First-principles data

monoclinic CsK2TlCl4 (P2/m) by r2SCAN+SOC → volume 34 Å³ per atom
MgZr3Cu2NiAl2 (Amm2) by PET-OMat-S (machine-learned potential) → bulk modulus 109 GPa
monoclinic HPbSeCl (C2/m) by r2SCAN+rVV10 → lattice constant a 11.05 Å, lattice constant b 4.283 Å, lattice constant c 9.041 Å, density 5.512 g/cm³, mean distance to the nearest neighbour 2.114 Å, β of the conventional cell 114.7 °
tetragonal ZnSiN2 (zinc silicon nitride) (I-42d), P = 10 GPa by r²SCAN → change in volume -4.097 %
Y2HfC3 (I4/mmm) by GGA-PBEsol → density of states within about 0.2 eV of the Fermi level 0.619 states/eV per atom, shear modulus (Hill average) 90.83 GPa, Young's modulus (Hill average) 228.5 GPa, elastic constant C11 283.1 GPa, elastic constant C12 105.2 GPa, elastic constant C13 84.33 GPa
tetragonal Rb2KTcO4 (I-4), P = 2.5 GPa by r²SCAN → volume 19 Å³ per atom
trigonal Ga2BP3 (P3m1) by GGA-PBEsol → mean electron mass 0.38 electron masses
triclinic CaMg3Bi2N6 (P1) by vdW-DF3-opt1 → energy of formation -0.3 eV per atom
orthorhombic Au4AgSn3 (Pmm2), uniaxial strain ε = -2% along [001] by GGA-PBEsol → lowest optical phonon at the zone centre (negative if imaginary) 24.51 cm⁻¹
LaMoN3 (Ama2), on the lattice of YMoN3 by M06-2X → calculated smallest direct gap 5.045 eV
hexagonal CsBaCO3F (P-6m2), at the lattice parameters of CsSrCO3F by HSEsol → calculated band gap 6.2 eV
tetragonal Bi2S2Te (I4/mmm) by GGA-PBEsol (remark: without LO-TO splitting) → top optical phonon 288 cm⁻¹
monoclinic AlB2N3 (Cm), P = 12 GPa by MS-B86bl → calculated band gap 3.0 eV
tetragonal Ta3In (P4/mmm), uniaxial strain ε = +0.8% along [001] by GGA-PBEsol → resistivity times mean free path, ρλ (in the basal plane) 13.67 10⁻¹⁶ Ω m², resistivity times mean free path, ρλ (along c) 28.55 10⁻¹⁶ Ω m², energy relative to the unstrained cell 0.445 meV/atom, uniaxial stress, positive in tension 1.073 GPa
InGa2Sb3 (C2/m) by HISS → calculated band gap 0.7 eV
tetragonal MgTiZn (P4/nmm) by GGA-PBEsol → lowest optical phonon at the zone centre (negative if imaginary) 104.0 cm⁻¹
trigonal AsSI (arsenic sulfoiodide) (P3m1) by GW (G₀W₀@r2SCAN) → calculated band gap 2.1 eV
monoclinic HgTeSe2 (C2/m) by HSE06+D3 → calculated band gap 1.0 eV
orthorhombic WNbMo6 (Amm2) by r²SCAN → density 11.11 g/cm³, mean distance to the nearest neighbour 2.738 Å, lattice constant a 4.478 Å, lattice constant b 6.334 Å, lattice constant c 8.981 Å, mean distance from the W site to its 8 nearest neighbours 2.746 Å
orthorhombic NbAu (Pmma), at the lattice parameters of NbPt by HSE (remark: without LO-TO splitting) → top optical phonon 236 cm⁻¹
tetragonal BaCuAlSi2 (I-4m2) by LAK (remark: doubtful: it includes the strain energy of another functional's geometry) → energy of formation -0.2 eV per atom
tetragonal V5MoSi2 (P-4m2) by GGA-PBEsol (remark: doubtful: the average over energy may be far from the value at the Fermi level itself, and can even change the other way) → density of states within about 0.2 eV of the Fermi level 1.225 states/eV per atom
AuPSeS (P1) by vdW-DF-cx (remark: doubtful: it includes the strain energy of another functional's geometry) → energy of formation 0.0 eV per atom
trigonal BaMg5P4 (P-3m1) by optB88-vdW → energy of formation -0.9 eV per atom